Simulation summary

With HSE, we obtain for interstitial Cl in h-boron nitride a nearest-neighbour Cl–N distance, charge state +1 of 2.04 Å, a nearest-neighbour Cl–B distance, charge state 0 of 2.23 Å and a nearest-neighbour Cl–B distance, charge state -1 of 1.87 Å.
With r²SCAN, we obtain for interstitial Cl in Si2ON2 [Cmc21] a nearest-neighbour Cl–N distance, charge state +1 of 1.78 Å, a nearest-neighbour Cl–O distance, charge state 0 of 2.29 Å and a nearest-neighbour Cl–O distance, charge state -1 of 2.65 Å.